Relaxed structures from a DFT study of interstitial H in amorphous In-Si-Zn oxide (In:Si:Zn = 3:1:2)

They can include metastable forms and reference structures, such as a clean host or a free molecule. Learned potentials proposed many of the starting structures, and made any amorphous part.

A periodic cell (HIn30O85Si10Zn20, charge +1), relaxed in r2SCAN:
146
Lattice="12.2445 0 0 0 12.2445 0 0 0 12.2445" pbc="T T T"
Zn 4.976 10.943 0.072
O 11.604 0.877 0.362
Zn 0.883 5.138 0.351
O 6.356 7.021 0.512
O 3.614 7.28 0.513
Zn 9.623 12.096 0.633
In 8.247 3.349 0.692
O 8.786 5.356 0.761
Si 2.113 7.86 0.81
In 7.109 9.114 0.823
O 1.062 11.2 0.756
O 7.926 11.113 0.945
H 5.457 1.331 1.05
In 2.682 0.403 1.126
O 4.844 0.518 1.124
O 6.81 1.93 1.123
O 0.081 3.47 1.091
O 4.108 4.329 1.109
O 1.154 6.704 1.475
O 10.569 7.549 1.498
O 5.354 10.054 1.749
In 4.986 6.203 1.818
O 2.174 9.03 1.923
In 8.836 6.698 2.319
O 10.283 11.831 2.486
O 2.457 1.929 2.753
Zn 0.726 2.71 2.799
O 7.906 8.676 2.767
Zn 0.815 10.206 2.832
O 8.581 3.389 2.897
Zn 7.461 1.767 2.967
O 3.311 11.611 2.974
In 4.063 3.253 3.065
In 11.907 7.309 3.051
In 8.779 10.529 3.102
In 5.45 11.925 3.129
In 3.835 9.424 3.194
O 11.253 1.924 3.421
O 5.431 4.803 3.38
O 4.752 7.513 3.521
O 0.533 12.069 3.454
Si 11.217 0.31 3.631
O 5.513 1.813 3.632
O 7.573 12.199 3.63
O 11.521 9.283 3.684
O 0.264 4.302 3.77
O 10.252 6.018 3.876
In 10.372 3.804 4.007
O 7.556 6.345 3.96
Zn 7.199 4.434 4.083
O 2.858 4.822 4.131
Zn 6.491 8.279 4.358
O 2.19 9.726 4.468
In 2.203 0.417 4.608
O 0.973 6.714 4.575
O 5.441 10.14 4.553
Si 1.351 5.101 4.656
Zn 4.404 5.976 4.724
O 10.649 12.044 5.051
O 8.829 10.133 5.297
Zn 6.108 2.058 5.512
In 8.917 6.769 5.5
Zn 8.453 12.146 5.469
O 7.615 3.323 5.572
O 3.954 0.389 5.746
In 10.956 9.918 5.686
O 1.647 2.036 5.964
O 10.495 3.573 6.028
Si 1.898 9.83 6.025
O 4.698 3.281 6.059
O 6.636 0.387 6.234
O 7.151 7.902 6.222
O 1.088 4.872 6.263
O 10.451 7.866 6.386
O 0.564 9.038 6.444
In 5.139 11.074 6.416
O 1.574 11.38 6.417
O 4.82 5.93 6.575
In 0.277 6.99 6.619
O 3.238 9.308 6.853
In 12.233 2.933 6.968
Zn 7.978 9.499 6.983
O 9.086 0.522 7.192
In 3.422 1.871 7.153
Si 4.836 4.434 7.208
In 8.699 3.68 7.301
O 8.585 5.843 7.363
Zn 6.638 6.538 7.7
O 11.087 10.835 7.723
O 11.718 1.058 7.903
O 6.654 10.607 7.893
Si 10.415 0.065 7.961
O 6.194 4.458 8.108
Zn 2.089 5.184 8.065
O 1.897 7.047 8.137
O 3.578 3.995 8.192
In 7.085 0.488 8.306
O 11.63 6.291 8.354
In 0.954 11.8 8.401
In 9.836 7.302 8.501
Si 3.293 9.496 8.5
O 5.117 1.542 8.566
O 4.131 10.931 8.552
O 10.24 3.414 8.682
O 8.89 9.179 8.733
O 0.866 3.785 8.781
O 2.417 1.058 8.899
O 7.827 2.314 8.914
O 1.798 9.815 9.089
O 4.077 8.426 9.364
O 9.9 12.23 9.536
Zn 5.773 10.414 9.601
O 6.689 7.076 9.652
In 5.997 3.168 9.771
In 11.37 4.749 9.775
In 0.823 7.644 9.777
Zn 4.157 0.374 9.867
Zn 10.391 10.291 9.912
O 11.206 8.548 10.044
In 9.623 2.033 10.092
In 2.141 2.759 10.088
Zn 7.666 8.725 10.104
O 9.598 6.077 10.262
O 6.327 12.186 10.424
O 0.497 11.649 10.495
O 11.54 2.878 10.931
O 4.216 2.846 10.986
O 4.832 5.352 10.957
In 4.923 7.429 10.958
O 7.38 3.942 11.11
Zn 2 10.344 11.115
O 12.22 6.115 11.156
O 5.929 9.408 11.226
In 7.701 5.992 11.253
O 2.303 4.518 11.369
O 3.418 11.601 11.43
O 1.61 8.482 11.616
Si 3.887 4.301 11.73
In 10.534 7.419 11.714
O 8.54 8.207 11.748
O 1.616 1.81 11.941
O 10.753 10.776 11.922
O 8.996 1.535 11.983
Si 12.106 11.656 11.987
Zn 7.198 0.473 12.075
Si 0.069 2.297 12.22

A periodic cell (HIn30O85Si10Zn20, charge +1), relaxed in HSE06:
146
Lattice="12.2445 0 0 0 12.2445 0 0 0 12.2445" pbc="T T T"
Zn 4.966 10.925 0.09
Zn 0.892 5.159 0.344
O 11.613 0.898 0.353
O 6.338 7.04 0.507
O 3.615 7.302 0.522
Zn 9.646 12.088 0.635
In 8.223 3.337 0.683
O 1.09 11.241 0.717
O 8.709 5.342 0.787
Si 2.118 7.881 0.817
In 7.112 9.114 0.826
O 7.939 11.107 0.939
H 5.456 1.309 1.05
In 2.684 0.41 1.13
O 4.837 0.51 1.14
O 6.804 1.918 1.11
O 0.103 3.479 1.084
O 4.109 4.344 1.099
O 1.157 6.729 1.477
O 10.578 7.475 1.491
In 4.981 6.217 1.809
O 5.364 10.056 1.765
O 2.188 9.055 1.925
In 8.841 6.688 2.324
O 10.278 11.811 2.501
O 2.462 1.935 2.733
Zn 0.718 2.702 2.791
O 7.922 8.679 2.754
O 8.584 3.373 2.896
Zn 0.835 10.175 2.898
Zn 7.447 1.761 2.951
In 4.059 3.261 3.042
O 3.311 11.617 2.989
In 11.894 7.282 3.057
In 8.745 10.543 3.097
In 5.431 11.937 3.146
In 3.848 9.427 3.203
O 11.253 1.9 3.426
O 5.416 4.811 3.363
O 4.753 7.516 3.516
O 0.54 12.054 3.462
Si 11.222 0.287 3.636
O 5.503 1.827 3.63
O 7.549 12.197 3.63
O 11.535 9.242 3.697
O 0.253 4.277 3.789
O 10.239 5.989 3.883
In 10.366 3.777 4.016
O 7.569 6.352 3.959
Zn 7.196 4.441 4.061
O 2.839 4.811 4.133
Zn 6.495 8.269 4.36
O 2.212 9.705 4.486
In 2.205 0.408 4.62
O 0.943 6.69 4.587
O 5.435 10.153 4.564
Si 1.336 5.086 4.666
Zn 4.382 5.973 4.714
O 10.663 12.016 5.053
O 8.825 10.133 5.287
Zn 6.12 2.086 5.508
In 8.916 6.755 5.504
Zn 8.445 12.132 5.478
O 7.622 3.355 5.575
In 10.944 9.9 5.679
O 3.947 0.38 5.759
O 1.658 2.02 5.969
O 10.51 3.531 6.027
Si 1.899 9.815 6.038
O 4.697 3.278 6.078
O 6.636 0.409 6.239
O 7.162 7.887 6.224
O 1.08 4.863 6.27
O 10.441 7.857 6.381
O 0.555 9.033 6.431
In 5.156 11.092 6.418
O 1.582 11.366 6.42
O 4.799 5.924 6.566
In 0.266 6.992 6.63
O 3.226 9.287 6.87
In 0.008 2.921 6.961
Zn 7.979 9.484 6.991
In 3.434 1.872 7.15
O 9.092 0.524 7.189
Si 4.816 4.441 7.213
In 8.728 3.67 7.289
O 8.591 5.827 7.356
Zn 6.64 6.522 7.708
O 11.076 10.832 7.722
Si 10.422 0.067 7.949
O 11.73 1.048 7.875
O 6.668 10.625 7.883
O 6.162 4.477 8.122
Zn 2.066 5.183 8.068
O 3.558 3.999 8.185
O 1.856 7.045 8.163
In 7.088 0.503 8.3
O 11.602 6.275 8.339
In 0.97 11.819 8.389
In 9.825 7.279 8.501
Si 3.293 9.504 8.506
O 4.147 10.927 8.536
O 5.124 1.553 8.567
O 10.23 3.416 8.695
O 8.894 9.145 8.737
O 0.855 3.768 8.786
O 2.428 1.074 8.889
O 7.832 2.323 8.901
O 1.806 9.845 9.09
O 4.059 8.439 9.388
O 9.917 0.005 9.523
Zn 5.784 10.438 9.599
O 6.693 7.073 9.667
In 6.005 3.171 9.758
In 11.366 4.749 9.769
In 0.822 7.646 9.804
Zn 4.162 0.379 9.858
Zn 10.432 10.297 9.884
In 9.619 2.031 10.088
In 2.159 2.773 10.08
O 11.213 8.539 10.058
Zn 7.687 8.704 10.127
O 9.588 6.081 10.276
O 6.352 12.201 10.402
O 0.497 11.674 10.468
O 11.51 2.905 10.945
O 4.223 2.879 10.968
O 4.82 5.387 10.966
In 4.93 7.449 10.962
O 7.358 3.945 11.11
O 12.213 6.116 11.144
Zn 1.999 10.365 11.112
O 5.95 9.421 11.221
In 7.689 5.986 11.263
O 2.307 4.526 11.362
O 3.439 11.605 11.425
O 1.616 8.494 11.622
Si 3.889 4.323 11.721
In 10.529 7.416 11.71
O 8.547 8.199 11.777
O 1.61 1.825 11.91
O 10.782 10.801 11.905
O 8.998 1.541 11.977
Si 12.125 11.691 11.964
Zn 7.218 0.465 12.065
Si 0.072 2.318 12.206

A periodic cell (HIn30O85Si10Zn20, charge +1), relaxed in r2SCAN:
146
Lattice="12.2445 0 0 0 12.2445 0 0 0 12.2445" pbc="T T T"
Zn 4.824 10.774 0.103
Zn 0.881 5.144 0.349
O 11.586 0.901 0.362
O 6.372 7.007 0.514
O 3.618 7.277 0.513
Zn 9.531 12.12 0.602
In 8.398 3.41 0.691
O 8.883 5.423 0.728
Si 2.118 7.861 0.815
In 7.112 9.112 0.819
O 1.054 11.224 0.771
O 5.005 0.347 0.983
O 7.853 11.142 0.982
In 2.81 0.425 1.065
O 0.094 3.476 1.087
O 4.173 4.325 1.116
O 6.865 2.056 1.208
H 5.915 2.22 1.253
O 1.16 6.703 1.48
O 10.59 7.61 1.496
O 5.323 9.903 1.743
In 4.997 6.232 1.838
O 2.168 9.029 1.932
In 8.869 6.737 2.319
O 10.277 11.871 2.461
O 2.488 1.949 2.724
Zn 0.743 2.705 2.787
O 7.931 8.704 2.768
Zn 0.798 10.272 2.756
O 8.63 3.448 2.879
O 3.35 11.649 2.939
In 11.933 7.365 3.045
In 5.503 11.946 2.991
Zn 7.541 1.859 3.145
In 4.039 3.298 3.136
In 8.798 10.559 3.106
In 3.827 9.446 3.218
O 11.25 1.96 3.408
O 5.431 4.835 3.409
O 4.75 7.532 3.547
O 0.527 12.11 3.459
O 7.595 0.005 3.624
Si 11.208 0.345 3.614
O 5.529 1.849 3.589
O 11.532 9.336 3.671
O 0.293 4.315 3.755
O 10.281 6.059 3.876
O 7.578 6.364 3.942
In 10.416 3.853 4.006
Zn 7.194 4.478 4.12
O 2.864 4.864 4.157
Zn 6.499 8.33 4.344
O 2.191 9.821 4.463
O 5.466 10.18 4.52
In 2.226 0.415 4.583
O 0.974 6.74 4.582
Si 1.349 5.129 4.663
Zn 4.41 6.023 4.753
O 10.627 12.08 5.032
O 8.832 10.156 5.296
Zn 6.044 2.04 5.51
O 7.615 3.274 5.528
In 8.925 6.801 5.493
Zn 8.469 12.17 5.482
O 3.968 0.426 5.737
In 10.96 9.954 5.681
O 1.647 2.054 5.944
O 4.678 3.309 6.046
O 10.498 3.584 6.024
Si 1.896 9.869 6.024
O 6.651 0.404 6.237
O 7.156 7.918 6.205
O 1.071 4.89 6.264
O 10.452 7.894 6.389
O 0.561 9.067 6.42
In 5.154 11.097 6.386
O 1.585 11.414 6.439
O 4.825 5.947 6.6
In 0.27 7.02 6.623
O 3.227 9.31 6.84
In 12.234 2.933 6.967
Zn 7.979 9.515 6.981
O 9.09 0.554 7.21
In 3.401 1.88 7.156
Si 4.829 4.443 7.216
In 8.694 3.669 7.282
O 8.579 5.84 7.336
Zn 6.638 6.548 7.686
O 11.079 10.855 7.721
O 11.723 1.07 7.916
O 6.647 10.613 7.879
Si 10.414 0.084 7.979
O 6.195 4.452 8.103
Zn 2.073 5.196 8.06
O 1.883 7.059 8.137
O 3.567 4.01 8.195
In 7.077 0.502 8.312
O 11.619 6.3 8.351
In 0.951 11.811 8.421
O 5.103 1.575 8.546
In 9.826 7.313 8.497
Si 3.286 9.505 8.488
O 4.128 10.937 8.528
O 10.222 3.4 8.684
O 8.888 9.188 8.728
O 0.863 3.791 8.787
O 2.414 1.069 8.908
O 7.816 2.338 8.916
O 1.787 9.823 9.077
O 4.059 8.43 9.356
O 9.9 -0.001 9.554
O 6.686 7.082 9.639
Zn 5.769 10.435 9.598
Zn 4.175 0.369 9.848
In 6.006 3.178 9.778
In 11.352 4.745 9.763
In 0.809 7.642 9.782
Zn 10.401 10.307 9.944
In 9.582 2.035 10.12
In 2.164 2.781 10.088
O 11.197 8.554 10.06
Zn 7.658 8.736 10.091
O 9.58 6.08 10.244
O 6.323 12.218 10.368
O 0.442 11.625 10.509
O 11.5 2.897 10.948
O 4.841 5.357 10.942
In 4.916 7.432 10.942
O 4.235 2.854 11.004
Zn 1.94 10.337 11.106
O 7.368 3.949 11.168
In 7.689 6.002 11.248
O 12.208 6.106 11.152
O 5.916 9.402 11.213
O 2.324 4.527 11.393
O 3.379 11.572 11.374
O 1.605 8.473 11.621
Si 3.91 4.312 11.743
In 10.519 7.399 11.718
O 8.536 8.225 11.737
O 1.612 1.813 11.915
O 8.926 1.565 12.021
O 10.714 10.801 11.959
Si 12.078 11.671 12.019
Zn 6.862 0.412 12.21
Si 0.068 2.305 12.212

A periodic cell (HIn30O85Si10Zn20, charge +1), relaxed in HSE06:
146
Lattice="12.2445 0 0 0 12.2445 0 0 0 12.2445" pbc="T T T"
Zn 4.846 10.794 0.106
Zn 0.887 5.167 0.344
O 11.595 0.921 0.354
O 6.353 7.027 0.506
O 3.619 7.303 0.515
Zn 9.562 12.12 0.607
In 8.364 3.4 0.684
O 8.806 5.405 0.755
Si 2.123 7.884 0.818
In 7.111 9.113 0.825
O 1.083 11.267 0.751
O 4.987 0.366 1.002
O 7.874 11.136 0.97
In 2.81 0.423 1.073
O 0.113 3.486 1.08
O 4.157 4.35 1.103
O 6.865 2.023 1.201
H 5.906 2.108 1.24
O 1.166 6.73 1.481
O 10.599 7.536 1.492
In 4.988 6.246 1.824
O 5.337 9.929 1.755
O 2.188 9.057 1.926
In 8.873 6.727 2.325
O 10.271 11.855 2.481
O 2.494 1.955 2.703
Zn 0.736 2.697 2.779
O 7.945 8.706 2.757
Zn 0.82 10.251 2.807
O 8.633 3.426 2.877
O 3.349 11.655 2.961
In 5.481 11.961 3
Zn 7.534 1.844 3.127
In 4.038 3.306 3.097
In 11.922 7.341 3.053
In 8.767 10.57 3.104
In 3.843 9.451 3.221
O 11.25 1.939 3.417
O 5.418 4.842 3.385
O 4.751 7.534 3.537
O 0.532 12.098 3.473
Si 11.212 0.326 3.625
O 5.523 1.866 3.587
O 7.569 12.239 3.627
O 11.548 9.3 3.679
O 0.283 4.29 3.775
O 10.269 6.03 3.883
O 7.59 6.37 3.944
In 10.41 3.828 4.016
Zn 7.189 4.483 4.094
O 2.848 4.849 4.157
Zn 6.5 8.322 4.35
O 2.208 9.791 4.473
O 5.461 10.184 4.532
In 2.227 0.41 4.599
O 0.947 6.716 4.591
Si 1.338 5.112 4.672
Zn 4.39 6.016 4.739
O 10.637 12.056 5.038
O 8.832 10.154 5.288
Zn 6.062 2.071 5.505
O 7.625 3.309 5.534
In 8.925 6.787 5.497
Zn 8.463 12.153 5.494
In 10.951 9.935 5.673
O 3.961 0.418 5.751
O 1.658 2.038 5.953
O 10.512 3.546 6.025
Si 1.895 9.852 6.029
O 4.681 3.304 6.069
O 6.652 0.428 6.242
O 7.167 7.904 6.208
O 1.066 4.883 6.271
O 10.445 7.882 6.381
O 0.552 9.059 6.407
In 5.172 11.117 6.382
O 1.589 11.397 6.435
O 4.811 5.94 6.588
In 0.261 7.02 6.633
O 3.212 9.288 6.85
In 0.008 2.921 6.961
Zn 7.979 9.501 6.99
O 9.092 0.547 7.215
In 3.415 1.881 7.154
Si 4.813 4.449 7.222
In 8.72 3.663 7.274
O 8.585 5.826 7.331
Zn 6.639 6.535 7.695
O 11.075 10.852 7.722
O 11.732 1.062 7.893
O 6.659 10.633 7.87
Si 10.421 0.082 7.972
O 6.167 4.471 8.119
Zn 2.052 5.195 8.065
O 3.549 4.016 8.19
O 1.847 7.058 8.164
In 7.073 0.515 8.31
O 11.595 6.289 8.341
In 0.966 11.828 8.407
In 9.815 7.292 8.496
Si 3.285 9.517 8.486
O 4.137 10.939 8.503
O 5.108 1.584 8.552
O 10.206 3.407 8.701
O 8.89 9.152 8.73
O 0.849 3.776 8.79
O 2.42 1.085 8.896
O 7.816 2.34 8.912
O 1.795 9.853 9.073
O 4.055 8.457 9.372
O 9.922 0.014 9.548
Zn 5.766 10.444 9.586
O 6.691 7.08 9.655
Zn 4.174 0.371 9.841
In 6.01 3.183 9.769
In 11.346 4.747 9.759
In 0.804 7.641 9.807
Zn 10.454 10.319 9.931
In 9.581 2.031 10.116
In 2.174 2.793 10.079
O 11.205 8.548 10.074
Zn 7.681 8.718 10.117
O 9.57 6.087 10.26
O 6.329 12.22 10.36
O 0.449 11.643 10.491
O 4.82 5.396 10.946
In 4.923 7.455 10.944
O 4.236 2.89 10.985
O 11.47 2.923 10.963
O 12.197 6.109 11.143
Zn 1.947 10.355 11.098
O 7.337 3.955 11.174
O 5.939 9.415 11.207
In 7.677 5.999 11.259
O 2.319 4.537 11.38
O 3.398 11.576 11.374
O 1.61 8.487 11.622
Si 3.902 4.339 11.729
In 10.513 7.403 11.714
O 8.542 8.22 11.769
O 1.603 1.829 11.884
O 8.928 1.572 12.014
O 10.751 10.822 11.954
Si 12.104 11.702 12.005
Zn 6.907 0.398 12.191
Si 0.07 2.326 12.198

A periodic cell (HIn30O85Si10Zn20, charge -1), relaxed in r2SCAN:
146
Lattice="12.2445 0 0 0 12.2445 0 0 0 12.2445" pbc="T T T"
Si 11.649 2.627 0.008
Zn 4.965 10.688 0.11
O 11.635 1.031 0.292
Zn 0.99 5.127 0.292
O 6.26 6.951 0.421
O 3.57 7.213 0.452
Zn 9.387 11.941 0.558
O 0.984 11.217 0.738
In 8.303 3.365 0.798
O 8.554 5.412 0.848
Si 2.099 7.845 0.781
In 7.164 8.905 0.916
O 5.125 0.213 1.042
O 4.147 4.317 0.95
In 2.879 0.295 1.085
O 0.268 3.48 1.073
O 8.104 10.709 1.242
O 6.557 2.437 1.389
O 1.129 6.701 1.441
O 10.542 7.495 1.491
In 4.944 6.132 1.801
O 5.376 9.771 1.772
O 2.178 9.013 1.902
In 8.847 6.614 2.433
O 10.441 11.871 2.388
In 4.691 2.855 2.452
O 2.737 1.916 2.7
Zn 0.796 10.248 2.716
Zn 1.02 2.769 2.751
O 7.975 8.517 2.926
O 3.458 11.526 2.925
Zn 7.58 1.685 3.02
O 8.738 3.305 2.963
In 11.89 7.357 3.017
In 5.711 11.681 3.008
In 9.105 10.355 3.114
In 3.842 9.329 3.235
O 5.519 4.636 3.257
O 11.478 1.944 3.399
O 0.675 12.065 3.442
O 4.815 7.422 3.501
Si 11.354 0.325 3.558
O 11.406 9.36 3.619
O 7.811 12.099 3.582
O 5.661 1.496 3.709
O 0.351 4.327 3.719
O 10.314 6.004 3.911
In 10.526 3.768 4.011
O 2.86 5.027 3.951
Zn 7.245 4.301 4.119
O 7.59 6.191 4.103
Zn 6.523 8.179 4.391
In 2.406 0.459 4.487
O 0.907 6.807 4.55
O 2.184 9.703 4.458
Si 1.413 5.218 4.565
Zn 4.472 5.769 4.622
O 5.481 10.043 4.569
O 10.753 12.05 4.978
O 8.933 10.136 5.371
Zn 8.563 12.151 5.437
In 8.984 6.741 5.545
Zn 6.128 1.953 5.55
O 7.692 3.178 5.59
O 3.987 0.343 5.817
In 11.011 9.992 5.761
O 1.769 2.049 5.866
O 4.795 3.279 5.999
Si 1.903 9.858 6.016
O 10.6 3.589 6.059
O 6.712 0.264 6.21
O 1.185 4.949 6.177
O 7.227 7.89 6.264
O 10.485 7.884 6.431
O 0.559 9.069 6.447
In 5.175 11.017 6.413
O 1.574 11.399 6.402
O 4.897 5.94 6.466
In 0.284 6.99 6.617
In 0.154 2.94 6.843
O 3.218 9.295 6.855
Zn 8.027 9.505 7.013
In 3.462 1.909 7.139
Si 4.914 4.457 7.114
O 9.154 0.61 7.156
In 8.79 3.602 7.301
O 8.674 5.787 7.383
Zn 6.715 6.521 7.684
O 11.799 1.134 7.858
O 6.672 10.558 7.94
O 11.077 10.958 7.876
O 6.26 4.513 8.034
Zn 2.177 5.204 8.012
Si 10.433 0.252 8.055
O 3.673 4.039 8.111
O 1.901 7.062 8.12
In 7.076 0.452 8.277
O 11.649 6.255 8.355
In 0.967 11.822 8.385
O 5.115 1.555 8.452
In 9.859 7.275 8.54
Si 3.273 9.489 8.508
O 4.138 10.901 8.535
O 0.954 3.8 8.618
O 7.721 2.319 8.793
O 8.928 9.176 8.774
O 2.449 1.059 8.913
O 10.142 3.321 8.88
O 1.774 9.826 9.083
O 4.027 8.404 9.387
O 9.863 0.218 9.592
In 5.954 3.209 9.65
O 6.732 7.048 9.63
In 11.429 4.648 9.728
Zn 5.75 10.457 9.652
In 0.819 7.611 9.769
Zn 10.406 10.325 9.845
Zn 4.181 0.382 9.855
O 11.213 8.531 10.064
Zn 7.679 8.72 10.132
In 1.944 2.643 10.152
In 9.171 2.164 10.327
O 9.623 6.018 10.267
O 6.207 0.041 10.354
O 0.57 11.795 10.505
O 12.243 2.843 10.776
O 4.871 5.28 10.779
O 4.277 2.76 10.927
In 4.95 7.388 10.919
O 7.473 3.797 11.035
O 0.004 6.055 11.118
Zn 1.921 10.349 11.123
In 7.71 5.908 11.217
O 6.013 9.363 11.208
O 2.35 4.438 11.268
O 3.48 11.415 11.387
Si 3.936 4.239 11.581
O 1.565 8.474 11.607
In 10.541 7.342 11.707
O 8.545 8.091 11.741
O 10.733 10.91 11.796
O 10.171 3.24 12.039
Si 12.08 11.801 11.959
O 8.452 1.233 12.094
H 2.234 1.53 12.109
Zn 6.534 0.911 12.179

A periodic cell (HIn30O85Si10Zn20, charge -1), relaxed in HSE06:
146
Lattice="12.2445 0 0 0 12.2445 0 0 0 12.2445" pbc="T T T"
Si 11.655 2.634 0.002
Zn 4.986 10.685 0.118
O 11.647 1.04 0.28
Zn 0.987 5.133 0.285
O 6.247 6.97 0.418
O 3.574 7.215 0.459
Zn 9.401 11.934 0.54
O 0.991 11.225 0.729
In 8.307 3.356 0.793
Si 2.109 7.848 0.787
O 4.162 4.315 0.948
O 8.478 5.397 0.873
In 7.167 8.904 0.921
O 5.144 0.206 1.053
In 2.903 0.296 1.088
O 0.262 3.486 1.073
O 8.135 10.688 1.227
O 6.564 2.441 1.39
O 1.131 6.711 1.438
O 10.554 7.413 1.476
In 4.951 6.137 1.791
O 5.394 9.779 1.789
O 2.194 9.014 1.907
In 8.852 6.602 2.431
O 10.443 11.866 2.403
In 4.701 2.862 2.453
O 2.754 1.928 2.725
Zn 1.021 2.77 2.745
Zn 0.805 10.247 2.719
O 7.995 8.512 2.912
O 3.462 11.533 2.92
Zn 7.582 1.677 3.007
O 8.748 3.294 2.962
In 11.879 7.345 3.013
In 5.697 11.69 3.02
In 9.088 10.367 3.105
In 3.851 9.333 3.239
O 5.508 4.645 3.251
O 11.482 1.93 3.417
O 4.819 7.428 3.488
O 0.683 12.061 3.455
Si 11.361 0.313 3.568
O 11.418 9.34 3.598
O 7.796 12.088 3.578
O 5.668 1.506 3.704
O 0.342 4.318 3.728
O 10.301 5.988 3.913
In 10.526 3.754 4.014
O 2.835 5.05 3.971
Zn 7.249 4.312 4.101
O 7.6 6.2 4.097
Zn 6.532 8.177 4.382
In 2.416 0.47 4.479
O 2.21 9.714 4.472
Si 1.388 5.224 4.573
Zn 4.456 5.784 4.617
O 0.867 6.802 4.557
O 5.476 10.056 4.575
O 10.766 12.025 4.981
O 8.937 10.127 5.361
Zn 8.552 12.129 5.444
Zn 6.141 1.974 5.545
In 8.981 6.733 5.544
O 7.692 3.208 5.596
In 11.007 9.977 5.732
O 3.977 0.333 5.817
O 1.773 2.036 5.881
O 4.787 3.27 6.016
Si 1.906 9.861 6.024
O 10.603 3.555 6.052
O 6.705 0.28 6.214
O 1.155 4.957 6.179
O 7.234 7.88 6.261
O 10.474 7.879 6.422
O 0.548 9.075 6.419
In 5.182 11.031 6.411
O 1.585 11.393 6.429
O 4.884 5.927 6.464
In 0.267 7.005 6.625
In 0.156 2.925 6.832
O 3.203 9.277 6.868
Zn 8.027 9.492 7.02
In 3.468 1.897 7.135
Si 4.892 4.453 7.12
O 9.152 0.585 7.16
In 8.805 3.599 7.294
O 8.671 5.777 7.373
Zn 6.706 6.508 7.685
O 11.795 1.13 7.85
O 6.677 10.574 7.931
O 11.077 10.959 7.899
O 6.226 4.516 8.049
Zn 2.154 5.212 7.985
Si 10.433 0.249 8.062
O 3.642 4.041 8.101
O 1.863 7.068 8.135
In 7.068 0.462 8.273
O 11.623 6.256 8.345
O 5.114 1.562 8.449
In 0.969 11.834 8.389
In 9.843 7.255 8.536
Si 3.269 9.492 8.512
O 4.14 10.897 8.521
O 0.924 3.808 8.6
O 7.724 2.32 8.782
O 8.928 9.143 8.779
O 2.446 1.083 8.918
O 10.124 3.339 8.892
O 1.778 9.84 9.09
O 4.02 8.412 9.397
O 9.867 0.246 9.593
In 5.964 3.203 9.644
O 6.733 7.035 9.642
Zn 5.745 10.472 9.646
In 11.422 4.656 9.715
In 0.816 7.613 9.789
Zn 10.434 10.314 9.828
Zn 4.176 0.394 9.861
In 1.94 2.687 10.109
O 11.219 8.518 10.08
Zn 7.69 8.695 10.152
O 6.207 0.055 10.342
In 9.166 2.168 10.322
O 9.611 6.024 10.275
O 0.589 11.811 10.5
O 0.015 2.868 10.78
O 4.86 5.3 10.79
O 4.295 2.774 10.916
In 4.953 7.395 10.917
O 7.469 3.795 11.031
O -0.001 6.05 11.103
Zn 1.93 10.357 11.129
In 7.702 5.901 11.226
O 6.027 9.37 11.197
O 2.359 4.423 11.274
O 3.499 11.409 11.395
Si 3.946 4.24 11.581
O 1.579 8.472 11.612
In 10.536 7.337 11.699
O 8.547 8.074 11.766
O 10.754 10.927 11.774
Si 12.098 11.815 11.949
O 10.173 3.233 12.036
O 8.457 1.236 12.088
Zn 6.537 0.918 12.174
H 2.263 1.539 12.169
